## orthorhombic intermetallic MoAl₃ [Immm]
r²SCAN results
free-carrier plasma frequency: 3.02 eV
rms electron group velocity at E_F: 3.92 ×10⁵ m/s
λ × ρ_0: 23.4 ×10⁻¹⁶ Ω m²
plasma frequency along the direction where it is lowest: 2.77 eV
ω_p,max: 3.19 eV
resistivity scaling figure of merit ρλ for the best axis: 21.4 ×10⁻¹⁶ Ω m²

## orthorhombic CaSc₂Pd₄Ge₄ (calcium scandium palladium germanide) [Immm]
r²SCAN results
free-carrier plasma frequency: 2.87 eV
rms electron group velocity at E_F: 4.37 ×10⁵ m/s
λ × ρ_0: 28.2 ×10⁻¹⁶ Ω m²
plasma frequency along the direction where it is lowest: 2.26 eV
ω_p,max: 3.71 eV
resistivity scaling figure of merit ρλ for the best axis: 18.3 ×10⁻¹⁶ Ω m²

## monoclinic Sc₆GeSi₂S₃ [C2/m]
r²SCAN results
free-carrier plasma frequency: 2.88 eV
rms electron group velocity at E_F: 5.34 ×10⁵ m/s
λ × ρ_0: 33.3 ×10⁻¹⁶ Ω m²
plasma frequency along the direction where it is lowest: 2.43 eV
ω_p,max: 3.14 eV
resistivity scaling figure of merit ρλ for the best axis: 28.0 ×10⁻¹⁶ Ω m²

## rhombohedral intermetallic SrAg₃Au₈ [R3m]
r²SCAN results
free-carrier plasma frequency: 4.77 eV
rms electron group velocity at E_F: 8.15 ×10⁵ m/s
λ × ρ_0: 18.4 ×10⁻¹⁶ Ω m²
plasma frequency along the direction where it is lowest: 4.35 eV
ω_p,max: 4.96 eV
resistivity scaling figure of merit ρλ for the best axis: 17.3 ×10⁻¹⁶ Ω m²

## Nb2RuIr [P4/mmm]
r²SCAN results
free-carrier plasma frequency: 7.12 eV
rms electron group velocity at E_F: 5.55 ×10⁵ m/s
λ × ρ_0: 5.68 ×10⁻¹⁶ Ω m²
plasma frequency along the direction where it is lowest: 7.00 eV
ω_p,max: 7.36 eV
resistivity scaling figure of merit ρλ for the best axis: 5.52 ×10⁻¹⁶ Ω m²

## orthorhombic intermetallic BaPdIn [Pbcm]
r²SCAN results
free-carrier plasma frequency: 2.72 eV
rms electron group velocity at E_F: 3.86 ×10⁵ m/s
λ × ρ_0: 29.5 ×10⁻¹⁶ Ω m²
plasma frequency along the direction where it is lowest: 1.23 eV
ω_p,max: 3.31 eV
resistivity scaling figure of merit ρλ for the best axis: 19.5 ×10⁻¹⁶ Ω m²

## trigonal Ba₃PaTi₂O₉ (barium protactinium titanium oxide) [P3̄m1]
r²SCAN results
free-carrier plasma frequency: 1.54 eV
rms electron group velocity at E_F: 2.34 ×10⁵ m/s
λ × ρ_0: 50.5 ×10⁻¹⁶ Ω m²
plasma frequency along the direction where it is lowest: 0.70 eV
ω_p,max: 1.82 eV
resistivity scaling figure of merit ρλ for the best axis: 36.3 ×10⁻¹⁶ Ω m²

## Nb6Mo5Ge [Immm]
r²SCAN results
free-carrier plasma frequency: 3.99 eV
rms electron group velocity at E_F: 4.37 ×10⁵ m/s
λ × ρ_0: 14.5 ×10⁻¹⁶ Ω m²
plasma frequency along the direction where it is lowest: 3.71 eV
ω_p,max: 4.39 eV
resistivity scaling figure of merit ρλ for the best axis: 11.8 ×10⁻¹⁶ Ω m²

## MgMnPd6 [P4/mmm]
r²SCAN results
free-carrier plasma frequency: 4.45 eV
rms electron group velocity at E_F: 3.70 ×10⁵ m/s
λ × ρ_0: 11.7 ×10⁻¹⁶ Ω m²
plasma frequency along the direction where it is lowest: 3.98 eV
ω_p,max: 4.67 eV
resistivity scaling figure of merit ρλ for the best axis: 10.5 ×10⁻¹⁶ Ω m²

## Sc2CoPt3Si4 [P-4m2]
r²SCAN results
free-carrier plasma frequency: 3.71 eV
rms electron group velocity at E_F: 4.47 ×10⁵ m/s
λ × ρ_0: 17.1 ×10⁻¹⁶ Ω m²
plasma frequency along the direction where it is lowest: 3.66 eV
ω_p,max: 3.80 eV
resistivity scaling figure of merit ρλ for the best axis: 16.8 ×10⁻¹⁶ Ω m²

## triclinic Au₄GaSb (gold gallium antimonide) [P1̄]
r²SCAN results
free-carrier plasma frequency: 6.99 eV
rms electron group velocity at E_F: 10.3 ×10⁵ m/s
λ × ρ_0: 10.9 ×10⁻¹⁶ Ω m²
plasma frequency along the direction where it is lowest: 6.46 eV
ω_p,max: 7.46 eV
resistivity scaling figure of merit ρλ for the best axis: 9.68 ×10⁻¹⁶ Ω m²

## tetragonal intermetallic VFeNi₆ [P4/mmm]
r²SCAN results
free-carrier plasma frequency: 2.13 eV
rms electron group velocity at E_F: 2.33 ×10⁵ m/s
λ × ρ_0: 31.5 ×10⁻¹⁶ Ω m²
plasma frequency along the direction where it is lowest: 1.56 eV
ω_p,max: 2.36 eV
resistivity scaling figure of merit ρλ for the best axis: 25.2 ×10⁻¹⁶ Ω m²

## Au3GaAl2 [P21/m]
r²SCAN results
free-carrier plasma frequency: 5.45 eV
rms electron group velocity at E_F: 9.30 ×10⁵ m/s
λ × ρ_0: 16.1 ×10⁻¹⁶ Ω m²
plasma frequency along the direction where it is lowest: 4.31 eV
ω_p,max: 6.12 eV
resistivity scaling figure of merit ρλ for the best axis: 13.7 ×10⁻¹⁶ Ω m²

## InPu2F8 [Cm]
r2SCAN+U results
free-carrier plasma frequency: 0.17 eV
rms electron group velocity at E_F: 0.16 ×10⁵ m/s
λ × ρ_0: 266 ×10⁻¹⁶ Ω m²
plasma frequency along the direction where it is lowest: 0.13 eV
ω_p,max: 0.22 eV
resistivity scaling figure of merit ρλ for the best axis: 187 ×10⁻¹⁶ Ω m²

## Ti5TaIn4 [P4/mmm]
r²SCAN results
free-carrier plasma frequency: 2.46 eV
rms electron group velocity at E_F: 2.63 ×10⁵ m/s
λ × ρ_0: 24.4 ×10⁻¹⁶ Ω m²
plasma frequency along the direction where it is lowest: 1.63 eV
ω_p,max: 2.78 eV
resistivity scaling figure of merit ρλ for the best axis: 19.7 ×10⁻¹⁶ Ω m²

## monoclinic Rb₃Pb₂CeSe₆ (rubidium lead cerium selenide) [C2/m]
r2SCAN+rVV10 results
free-carrier plasma frequency: 1.49 eV
rms electron group velocity at E_F: 2.12 ×10⁵ m/s
λ × ρ_0: 49.8 ×10⁻¹⁶ Ω m²
plasma frequency along the direction where it is lowest: 0.22 eV
ω_p,max: 1.83 eV
resistivity scaling figure of merit ρλ for the best axis: 32.9 ×10⁻¹⁶ Ω m²

## cubic intermetallic TiTcBe₄ [F4̄3m]
r²SCAN results
free-carrier plasma frequency: 2.91 eV
rms electron group velocity at E_F: 2.27 ×10⁵ m/s
λ × ρ_0: 15.0 ×10⁻¹⁶ Ω m²
current spin polarization: -1 %

## tetragonal intermetallic ScNi₁₂ [I4/mmm]
r²SCAN results
free-carrier plasma frequency: 4.04 eV
rms electron group velocity at E_F: 2.20 ×10⁵ m/s
λ × ρ_0: 9.96 ×10⁻¹⁶ Ω m²
plasma frequency along the direction where it is lowest: 3.89 eV
ω_p,max: 4.32 eV
resistivity scaling figure of merit ρλ for the best axis: 8.61 ×10⁻¹⁶ Ω m²

## rhombohedral intermetallic Sc₄RuIr₂Sn [R3̄m]
r²SCAN results
free-carrier plasma frequency: 3.54 eV
rms electron group velocity at E_F: 5.40 ×10⁵ m/s
λ × ρ_0: 22.4 ×10⁻¹⁶ Ω m²
plasma frequency along the direction where it is lowest: 3.50 eV
ω_p,max: 3.55 eV
resistivity scaling figure of merit ρλ for the best axis: 22.1 ×10⁻¹⁶ Ω m²

## orthorhombic intermetallic V₁₂RhPt₃ [Pmmm]
r²SCAN results
free-carrier plasma frequency: 2.61 eV
rms electron group velocity at E_F: 1.81 ×10⁵ m/s
λ × ρ_0: 14.9 ×10⁻¹⁶ Ω m²
plasma frequency along the direction where it is lowest: 2.27 eV
ω_p,max: 2.86 eV
resistivity scaling figure of merit ρλ for the best axis: 12.6 ×10⁻¹⁶ Ω m²

## rhombohedral ZnInP (zinc indium phosphide) [R3̄m]
r²SCAN results
free-carrier plasma frequency: 3.76 eV
rms electron group velocity at E_F: 7.55 ×10⁵ m/s
λ × ρ_0: 27.9 ×10⁻¹⁶ Ω m²
plasma frequency along the direction where it is lowest: 3.01 eV
ω_p,max: 4.08 eV
resistivity scaling figure of merit ρλ for the best axis: 24.2 ×10⁻¹⁶ Ω m²

## La4BiAs2P [P2/m]
r2SCAN+rVV10 results
free-carrier plasma frequency: 0.61 eV
rms electron group velocity at E_F: 3.16 ×10⁵ m/s
λ × ρ_0: 452 ×10⁻¹⁶ Ω m²
plasma frequency along the direction where it is lowest: 0.57 eV
ω_p,max: 0.67 eV
resistivity scaling figure of merit ρλ for the best axis: 403 ×10⁻¹⁶ Ω m²

## orthorhombic intermetallic Pd₈Ga₂Al [Immm]
r²SCAN results
free-carrier plasma frequency: 4.73 eV
rms electron group velocity at E_F: 6.36 ×10⁵ m/s
λ × ρ_0: 15.0 ×10⁻¹⁶ Ω m²
plasma frequency along the direction where it is lowest: 4.25 eV
ω_p,max: 5.08 eV
resistivity scaling figure of merit ρλ for the best axis: 13.7 ×10⁻¹⁶ Ω m²

## orthorhombic intermetallic ScNi₂Al₄ [Pnma]
r²SCAN results
free-carrier plasma frequency: 4.26 eV
rms electron group velocity at E_F: 5.10 ×10⁵ m/s
λ × ρ_0: 14.2 ×10⁻¹⁶ Ω m²
plasma frequency along the direction where it is lowest: 2.19 eV
ω_p,max: 5.98 eV
resistivity scaling figure of merit ρλ for the best axis: 7.32 ×10⁻¹⁶ Ω m²

## tetragonal intermetallic LaSc₂Ru [P4/mmm]
r²SCAN results
free-carrier plasma frequency: 3.98 eV
rms electron group velocity at E_F: 4.31 ×10⁵ m/s
λ × ρ_0: 14.2 ×10⁻¹⁶ Ω m²
plasma frequency along the direction where it is lowest: 2.98 eV
ω_p,max: 4.39 eV
resistivity scaling figure of merit ρλ for the best axis: 12.0 ×10⁻¹⁶ Ω m²

## L21 Co₂FeGe
r²SCAN results
free-carrier plasma frequency: 5.92 eV
rms electron group velocity at E_F: 10.1 ×10⁵ m/s
λ × ρ_0: 14.3 ×10⁻¹⁶ Ω m²
current spin polarization: 100 %

## tetragonal Y₂ScAlO (yttrium scandium aluminum oxide) [P4/mmm]
r²SCAN results
free-carrier plasma frequency: 3.66 eV
rms electron group velocity at E_F: 3.74 ×10⁵ m/s
λ × ρ_0: 14.3 ×10⁻¹⁶ Ω m²
plasma frequency along the direction where it is lowest: 3.64 eV
ω_p,max: 3.70 eV
resistivity scaling figure of merit ρλ for the best axis: 13.7 ×10⁻¹⁶ Ω m²

## monoclinic cobalt tetraphosphide (CoP₄) [P2₁/c]
r²SCAN results
free-carrier plasma frequency: 0.75 eV
rms electron group velocity at E_F: 2.53 ×10⁵ m/s
λ × ρ_0: 241 ×10⁻¹⁶ Ω m²
plasma frequency along the direction where it is lowest: 0.51 eV
ω_p,max: 1.00 eV
resistivity scaling figure of merit ρλ for the best axis: 145 ×10⁻¹⁶ Ω m²

## orthorhombic intermetallic Ca₂MgIn₃ [Fmmm]
r²SCAN results
free-carrier plasma frequency: 3.67 eV
rms electron group velocity at E_F: 5.91 ×10⁵ m/s
λ × ρ_0: 23.7 ×10⁻¹⁶ Ω m²
plasma frequency along the direction where it is lowest: 2.98 eV
ω_p,max: 4.10 eV
resistivity scaling figure of merit ρλ for the best axis: 20.3 ×10⁻¹⁶ Ω m²

## orthorhombic RbPtOsO₆ (rubidium platinum osmium oxide) [Imma]
r²SCAN results
free-carrier plasma frequency: 2.15 eV
rms electron group velocity at E_F: 2.57 ×10⁵ m/s
λ × ρ_0: 29.5 ×10⁻¹⁶ Ω m²
plasma frequency along the direction where it is lowest: 1.50 eV
ω_p,max: 2.72 eV
resistivity scaling figure of merit ρλ for the best axis: 17.7 ×10⁻¹⁶ Ω m²

## orthorhombic intermetallic La₂Ni₅Cu₅ [Pmmm]
r²SCAN results
free-carrier plasma frequency: 3.79 eV
rms electron group velocity at E_F: 3.92 ×10⁵ m/s
λ × ρ_0: 14.2 ×10⁻¹⁶ Ω m²
plasma frequency along the direction where it is lowest: 3.03 eV
ω_p,max: 4.95 eV
resistivity scaling figure of merit ρλ for the best axis: 9.01 ×10⁻¹⁶ Ω m²

## tetragonal Y₂NiIr₃P₄ (yttrium nickel iridium phosphide) [P4̄m2]
r²SCAN results
free-carrier plasma frequency: 3.91 eV
rms electron group velocity at E_F: 4.75 ×10⁵ m/s
λ × ρ_0: 16.3 ×10⁻¹⁶ Ω m²
plasma frequency along the direction where it is lowest: 2.77 eV
ω_p,max: 4.37 eV
resistivity scaling figure of merit ρλ for the best axis: 13.1 ×10⁻¹⁶ Ω m²